Computed values

amorphous In-Ga oxide (In:Ga = 1:5), Ga atom (neighbours O at 1.82, 1.84, 1.85 and 1.85 Å; nearest metal Ga at 3.01 Å; 4.63 Å from the defect) at an O vacancy (charge +1; the missing O was bonded to 1 In and 2 Ga; nearest metals Ga at 1.9 Å, In at 2.2 Å, Ga at 2.4 Å, Ga at 3.4 Å and Ga at 3.7 Å) by LAK on r²SCAN geometries (remark: not checked against measurements; a learned potential made the glass; the isotropic part lacks core polarization; this form is never the stable one in HSE06) => isotropic component of the ⁶⁹Ga hyperfine coupling tensor 53.5 MHz, principal value of A(⁶⁹Ga) with the smallest magnitude 51.6 MHz, intermediate-magnitude principal component of the gallium-69 hyperfine interaction 51.8 MHz, largest-magnitude ⁶⁹Ga A-tensor principal component 57.2 MHz
a-Ga-Zn-O (cation ratio Ga:Zn = 5:1), Ga atom (neighbours O at 1.84, 1.86, 1.87 and 1.95 Å; nearest metal Ga at 2.96 Å; 3.73 Å from the defect) at an O vacancy (charge +1; the missing O was bonded to 3 Ga; nearest metals Ga at 1.7 Å, Ga at 1.8 Å, Ga at 2.3 Å, Ga at 3.4 Å and Ga at 3.4 Å) by HSE06 on r²SCAN geometries (remark: not checked against measurements; a learned potential made the glass; this method's Ga and In couplings were 30 to 70% too small in two measured radicals; the isotropic part lacks core polarization; this form is never the stable one in HSE06) => isotropic component of the ⁶⁹Ga hyperfine coupling tensor 38.1 MHz, principal value of A(⁶⁹Ga) with the smallest magnitude 36.0 MHz, intermediate-magnitude principal component of the gallium-69 hyperfine interaction 36.4 MHz, largest-magnitude ⁶⁹Ga A-tensor principal component 42.0 MHz
amorphous InGaZnO4 with a low mass density of 5.53 g cm⁻³, Ga atom (neighbours O at 1.84, 1.86, 1.90 and 1.92 Å; nearest metal In at 3.04 Å; 5.0 Å from the defect) at an O vacancy (charge +1; the missing O was bonded to 1 In, 1 Ga and 1 Zn; nearest metals In at 2.3 Å, Zn at 2.3 Å, Ga at 2.6 Å, Zn at 3.2 Å and Zn at 3.4 Å) by LAK on r²SCAN geometries (remark: not checked against measurements; a learned potential made the glass; it may ionize in a larger cell; the isotropic part lacks core polarization) => isotropic component of the ⁶⁹Ga hyperfine coupling tensor 67.0 MHz, principal value of A(⁶⁹Ga) with the smallest magnitude 65.0 MHz, intermediate-magnitude principal component of the gallium-69 hyperfine interaction 65.4 MHz, largest-magnitude ⁶⁹Ga A-tensor principal component 70.6 MHz
a-Ga-Zn-O (cation ratio Ga:Zn = 2:1), Ga atom (neighbours O at 1.82, 1.84 and 1.88 Å; nearest metal Ga at 2.80 Å; 1.48 Å from the defect) at an O vacancy (charge +1; the missing O was bonded to 3 Ga; nearest metals Ga at 1.5 Å, Ga at 2.0 Å, Ga at 2.9 Å, Zn at 3.4 Å and Ga at 3.5 Å) by LAK on r²SCAN geometries (remark: not checked against measurements; a learned potential made the glass; the isotropic part lacks core polarization; this form is never the stable one in HSE06) => isotropic component of the ⁶⁹Ga hyperfine coupling tensor 935 MHz, principal value of A(⁶⁹Ga) with the smallest magnitude 874 MHz, intermediate-magnitude principal component of the gallium-69 hyperfine interaction 878 MHz, largest-magnitude ⁶⁹Ga A-tensor principal component 1054 MHz
Ga2O3 (amorphous), Ga atom (neighbours O at 1.84, 1.86 and 1.89 Å; H at 1.81 Å; nearest metal Ga at 2.73 Å; 1.75 Å from the defect) at an O vacancy holding one H (charge 0; as H on metal; the missing O was bonded to 3 Ga; nearest metals Ga at 1.7 Å, Ga at 1.8 Å, Ga at 1.9 Å, Ga at 3.3 Å and Ga at 3.3 Å) by LAK on r²SCAN geometries (remark: not checked against measurements; a learned potential made the glass; the isotropic part lacks core polarization; this form is never the stable one in HSE06) => isotropic component of the ⁶⁹Ga hyperfine coupling tensor 282 MHz, principal value of A(⁶⁹Ga) with the smallest magnitude 257 MHz, intermediate-magnitude principal component of the gallium-69 hyperfine interaction 258 MHz, largest-magnitude ⁶⁹Ga A-tensor principal component 330 MHz
amorphous In-Ga-Zn oxide (In:Ga:Zn = 1:3:6), Ga atom (neighbours O at 1.84, 1.85 and 1.86 Å; nearest metal Zn at 2.62 Å; 3.08 Å from the defect) with the most spin in its sphere at an O vacancy holding one H (charge 0; as H on metal; the missing O was bonded to 2 Ga and 2 Zn; nearest metals Zn at 1.8 Å, Zn at 2.2 Å, Ga at 2.7 Å, Ga at 3.1 Å and Ga at 3.4 Å) by HSE06 on r²SCAN geometries (remark: not checked against measurements; a learned potential made the glass; this method's Ga and In couplings were 30 to 70% too small in two measured radicals; the isotropic part lacks core polarization; this form is never the stable one in HSE06) => isotropic component of the ⁶⁹Ga hyperfine coupling tensor 2291 MHz, principal value of A(⁶⁹Ga) with the smallest magnitude 2218 MHz, intermediate-magnitude principal component of the gallium-69 hyperfine interaction 2220 MHz, largest-magnitude ⁶⁹Ga A-tensor principal component 2436 MHz
amorphous Ga-Zn oxide (Ga:Zn = 1:1), Ga atom (neighbours O at 1.83, 1.84 and 1.91 Å; H at 1.73 Å; nearest metal Zn at 2.76 Å; 1.73 Å from the defect) at an O vacancy holding one H (charge 0; as H on metal; the missing O was bonded to 2 Ga and 1 Zn; nearest metals Ga at 1.8 Å, Ga at 2.0 Å, Zn at 2.4 Å, Ga at 3.6 Å and Ga at 3.7 Å) by HSE06 on r²SCAN geometries (remark: not checked against measurements; a learned potential made the glass; this method's Ga and In couplings were 30 to 70% too small in two measured radicals; the isotropic part lacks core polarization; this form is never the stable one in HSE06) => isotropic component of the ⁶⁹Ga hyperfine coupling tensor 161 MHz, principal value of A(⁶⁹Ga) with the smallest magnitude 136 MHz, intermediate-magnitude principal component of the gallium-69 hyperfine interaction 138 MHz, largest-magnitude ⁶⁹Ga A-tensor principal component 211 MHz
non-crystalline In–Ga–Zn oxide with [In]:[Ga]:[Zn] = 1:2:1, Ga atom (neighbours O at 1.86, 1.91, 1.91, 2.03 and 2.20 Å; nearest metal Zn at 2.87 Å; 2.96 Å from the defect) at interstitial H (charge 0; as H on metal; nearest metals Zn at 1.9 Å, Ga at 2.7 Å, Ga at 3.0 Å, Ga at 3.2 Å and Zn at 3.4 Å) by LAK on r²SCAN geometries (remark: a learned potential made the glass; the structure isn't a minimum in HSE06; the isotropic part lacks core polarization; this form is never the stable one in HSE06) => isotropic component of the ⁶⁹Ga hyperfine coupling tensor -32.7 MHz, principal value of A(⁶⁹Ga) with the smallest magnitude -31.3 MHz, intermediate-magnitude principal component of the gallium-69 hyperfine interaction -32.6 MHz, largest-magnitude ⁶⁹Ga A-tensor principal component -34.1 MHz
non-crystalline In–Ga–Zn oxide with [In]:[Ga]:[Zn] = 1:1:2, Ga atom (neighbours O at 1.88, 1.89, 1.91 and 2.00 Å; nearest metal Zn at 2.77 Å; 1.77 Å from the defect) with the most spin in its sphere at an O vacancy (charge +1; the missing O was bonded to 2 In and 1 Ga; nearest metals Ga at 1.8 Å, In at 2.2 Å, In at 2.2 Å, Ga at 3.3 Å and Ga at 3.5 Å) by HSE06 on r²SCAN geometries (remark: not checked against measurements; a learned potential made the glass; it may ionize in a larger cell; this method's Ga and In couplings were 30 to 70% too small in two measured radicals; the isotropic part lacks core polarization; this form is never the stable one in HSE06) => isotropic component of the ⁶⁹Ga hyperfine coupling tensor 743 MHz, principal value of A(⁶⁹Ga) with the smallest magnitude 706 MHz, intermediate-magnitude principal component of the gallium-69 hyperfine interaction 708 MHz, largest-magnitude ⁶⁹Ga A-tensor principal component 814 MHz